First-principles data

compound  space group  theory  remark  E_mix (ref. Ta3Li2 and W3Li2, both I4/mmm) [meV atom⁻¹]
Li4W3Ta3  Amm2, orthorhombic  DFT-LDA  doubtful: the cell and its end members may not have kept one structure  28.71